{"formula": "monoclinic AgBS2", "sg": "C2/c", "xc": "LAK", "remark": "doubtful: it includes the strain energy of another functional's geometry", "formation energy [eV per atom]": -0.4}
{"formula": "(1 0 1)-oriented L10 VRh surface", "case": "4.3-Å-thick slab", "xc": "r²SCAN", "remark": "doubtful: the cells may differ in a second way, such as a distortion that only some of them made, so their differences needn't come from the stated change", "density of states within about 0.2 eV of the Fermi level [states/eV per atom]": 1.637}